DFT results

Task: estimate the r2SCAN meta-GGA result for the Ca$_\text{Ga}$–B$_\text{Ga}$ center in GaN (gallium nitride) (charge-state-specific ground-state geometry) (remark: not checked against measurements).
Answer: (0/1-) acceptor level above the valence band 0.61 eV, pressure coefficient of ε(0/-1) − E$_V$ -16 meV/GPa and shift per unit pressure of the (0/-1) trap depth measured from the conduction band edge, E$_C$ − E$_T$ 52 meV/GPa

Q: What does r2SCAN meta-GGA give for Ir$_\text{Zn}$ in ZnO (zinc oxide) (charge-state-specific ground-state geometry) (remark: one charge would lose its carrier to a band; not checked against measurements)?
A: The (3+/2+) triple donor level above the valence band is -0.09 eV, the pressure coefficient of ε(+3/+2) − E$_V$ is -37 meV/GPa and the shift per unit pressure of the (+3/+2) trap depth measured from the conduction band edge, E$_C$ − E$_T$ is 48 meV/GPa.

Task: estimate the r²SCAN+rVV10 with spin–orbit coupling result for Cr_ad on free-standing ML InSe (remark: such values missed their lab check).
Answer: (0/1-) acceptor level above the valence band 2.26 eV, (0/1-) acceptor level below the conduction band -0.21 eV and (0/-1) charge transition level relative to the vacuum level -3.98 eV

Q: What does rev-vdW-DF2 give for Hf on Mo's site beside an adatom of H in free-standing monolayer 2H-MoSe2 (remark: the same atoms are lower as another defect; such values missed their lab check)?
A: The (0/1-) acceptor level above the valence band is 0.50 eV, the (0/1-) acceptor level below the conduction band is 0.99 eV and the (0/-1) charge transition level relative to the vacuum level is -5.03 eV.

Task: estimate the DD-RSH-CAM result for Ta$_\text{i}$ in wurtzite beryllium oxide [P6$_3$mc] (remark: a lower state may be missing; spin-orbit coupling matters here, and is left out; less sure for a partly filled d or f shell; the host's gap may be too wide; this method missed its lab check).
Answer: (0/1-) acceptor level above the valence band 8.56 eV and (0/1-) acceptor level below the conduction band 3.11 eV

Q: What does r²SCAN+rVV10 with HSE06 band edges give for H on Te's site in rhombohedral Bi2Te3 [R-3m] (on the 6c site with 3 Bi + 2 Te neighbours at a mean 3.36 Å) (remark: a charge may not be stable; spin-orbit coupling matters here, and is left out; this method missed its lab check)?
A: The (1+/3-) transition level above the valence band is 0.58 eV and the (1+/3-) transition level below the conduction band is 0.26 eV.

Task: estimate the DD-r²SCAN result for the F$_\text{i}$–Bi$_\text{Si}$ center in Si (silicon) (charge-state-specific ground-state geometry) (remark: the pair may not be bound).
Answer: (2+/0) transition level above the valence band 0.08 eV, pressure coefficient of ε(+2/0) − E$_V$ -19 meV/GPa and shift per unit pressure of the (+2/0) trap depth measured from the conduction band edge, E$_C$ − E$_T$ 2 meV/GPa

Q: What does HISS give for Ru$_\text{Ti}$ in antiferrodistortive strontium titanate (net spin moment: 1 μB for charge -1, 0 μB for charge -2) (remark: depends on the cell's size; may include a distortion of the host itself; this method missed its lab check)?
A: The (1-/2-) double acceptor level above the valence band is 3.35 eV and the (1-/2-) double acceptor level below the conduction band is 0.71 eV.

Q: What does HSE06 hybrid DFT give for the F$_\text{i}$–Hf$_\text{In}$ center in InGaZnO$_4$ (IGZO) [P2/m] (cation-ordered model, 6-fold O-coordinated In site, mean neighbour distance 2.19 Å, spin moment 0 μB at charge +2 and 1 μB at charge +1) (remark: the same atoms are lower as another defect)?
A: The (2+/1+) double donor level above the valence band is 0.23 eV and the (2+/1+) double donor level below the conduction band is 2.79 eV.

Q: What does DD-RSH-CAM give for Pt$_\text{i}$ in C-type lanthanum oxide (remark: a lower state may be missing; spin-orbit coupling matters here, and is left out; less sure for a partly filled d or f shell; r2SCAN misplaces the host's 4f levels; the host's gap may be too wide; this method missed its lab check)?
A: The (4+/2+) transition level above the valence band is 2.34 eV, the (4+/2+) transition level below the conduction band is 3.88 eV, the (2+/0) transition level above the valence band is 3.08 eV and the (2+/0) transition level below the conduction band is 3.13 eV.

Task: estimate the DD-PBE0 on r²SCAN geometries result for one additional Ni atom in an amorphous borosilicate network with four B atoms per 15 Si atoms (ground-state site in each structural model, averaged over models) (remark: not checked against measurements; the glass is a bond-switching model).
Answer: (2+/1+) double donor level above the valence band 4.47 eV and (1+/1-) transition level above the valence band 7.24 eV

Task: estimate the r²SCAN+rVV10 on r²SCAN geometries result for Be dissolved interstitially in low-k organosilicate glass (SiCOH) with two CH3 groups for every three Si (ground-state site in each structural model, averaged over models) (remark: not checked against measurements; the glass is a bond-switching model).
Answer: (2+/0) transition level above the valence band 2.74 eV

Task: estimate the DD-RSH-CAM result for C$_\text{i}$ in Al$_8$SbAs$_7$ [F-43m] (atomically ordered alloy) (remark: a charge may not be stable; a lower state may be missing; this method missed its lab check).
Answer: (1-/2-) double acceptor level above the valence band 1.64 eV and (1-/2-) double acceptor level below the conduction band 0.14 eV

Q: What does DD-r²SCAN give for the H$_\text{i}$–Ti$_\text{Hf}$ center in o-hafnium oxide [Pca2$_1$] (charge-state-specific ground-state geometry) (remark: not checked against measurements)?
A: The (1+/0) donor level above the valence band is 3.69 eV, the pressure coefficient of ε(+1/0) − E$_V$ is 19 meV/GPa and the shift per unit pressure of the (+1/0) trap depth measured from the conduction band edge, E$_C$ − E$_T$ is -8 meV/GPa.

Q: What does HSE06 hybrid DFT give for Mo$_\text{Ba}$ in tetragonal barium titanate [P4mm] (remark: the perfect host is probably unstable at 0 K; less sure for a partly filled d or f shell; the host's gap is unsure)?
A: The (2+/1+) double donor level above the valence band is 2.63 eV and the (2+/1+) double donor level below the conduction band is 0.72 eV.

Task: estimate the r2SCAN meta-GGA result for Re$_\text{Al}$ in alpha-alumina (charge-state-specific ground-state geometry) (remark: not checked against measurements).
Answer: (0/1-) acceptor level above the valence band 5.29 eV, pressure coefficient of ε(0/-1) − E$_V$ 9 meV/GPa and shift per unit pressure of the (0/-1) trap depth measured from the conduction band edge, E$_C$ − E$_T$ 40 meV/GPa

Q: What does HISS give for C on O's site next to a vacancy of O in beta-Ga2O3 [C2/m] (on the O site with 3 Ga neighbours at a mean 1.91 Å and the O site with 4 Ga neighbours at a mean 2.01 Å, net spin 0 μB at charge +2 and 1 μB at charge +1, in a metastable form at charge +2) (remark: one charge is never the lowest (negative U); this method missed its lab check)?
A: The (2+/1+) double donor level above the valence band is 2.42 eV and the (2+/1+) double donor level below the conduction band is 2.98 eV.

Q: What does r2SCAN meta-GGA give for F on O's site next to interstitial H in α-quartz SiO2 [P3221] (net spin 1 μB at charge -1 and 0 μB at charge -2) (remark: it has rearranged away from the named sites; one charge is never the lowest (negative U); the pair isn't bound at some charges; this method missed its lab check)?
A: The (1-/2-) double acceptor level above the valence band is 5.48 eV and the (1-/2-) double acceptor level below the conduction band is 1.13 eV.

Task: estimate the r²SCAN with HSE06 band edges result for Fe$_\text{Li}$ in ferroelectric lithium tantalate [R3c] (remark: less sure for a partly filled d or f shell; the host's gap is unsure; this method missed its lab check).
Answer: (0/1-) acceptor level above the valence band 5.04 eV and (0/1-) acceptor level below the conduction band 0.39 eV

Q: What does r²SCAN with HSE06 band edges + a polaron self-interaction correction give for Cd$_\text{Mg}$ in MgZnO$_2$ (magnesium zinc oxide) [Pmc2$_1$] (atomically ordered alloy) (remark: may be too deep; the host's gap may be too narrow)?
A: The (1+/0) donor level above the valence band is 0.29 eV and the (1+/0) donor level below the conduction band is 3.58 eV.

Task: estimate the DD-RSH-CAM result for Pd$_\text{Al}$ in GaAl$_7$N$_8$ (gallium aluminum nitride) [Cm] (ordered alloy, Wyckoff position 2a, coordinated by 4 N at an average distance of 1.90 Å) (remark: less sure for a partly filled d or f shell).
Answer: (2+/1+) double donor level above the valence band 0.45 eV, (2+/1+) double donor level below the conduction band 5.54 eV, (1+/0) donor level above the valence band 1.30 eV, (1+/0) donor level below the conduction band 4.68 eV, (0/1-) acceptor level above the valence band 2.86 eV and (0/1-) acceptor level below the conduction band 3.13 eV

Task: estimate the DD-r²SCAN result for Hf on Si's site next to a vacancy of N in β-Si3N4 [P63/m] (on the N site with 3 Si neighbours at a mean 1.73 Å, net spin 1 μB at charge 0 and 0 μB at charge -1).
Answer: (0/1-) acceptor level above the valence band 3.53 eV and (0/1-) acceptor level below the conduction band 3.42 eV

Task: estimate the r2SCAN meta-GGA result for Ir$_\text{In}$ in bixbyite indium oxide [Ia-3] (6-coordinate In site, mean In–O bond length 2.18 Å, spin-only moments 3 μB (charge +3) and 2 μB (charge +2)) (remark: one charge would lose its carrier to a band; the host itself traps this carrier about as well; this method missed its lab check).
Answer: (3+/2+) triple donor level above the valence band -0.03 eV and (3+/2+) triple donor level below the conduction band 1.70 eV

Q: What does DD-r²SCAN give for Mg on C's site next to a vacancy of C in C [Fd-3m] (in its lowest form at each charge) (remark: the spin is unsure)?
A: The (0/1-) acceptor level above the valence band is 2.52 eV, the pressure coefficient of ε(0/-1) − E$_V$ is 0 meV/GPa and the shift per unit pressure of the (0/-1) trap depth measured from the conduction band edge, E$_C$ − E$_T$ is 5 meV/GPa.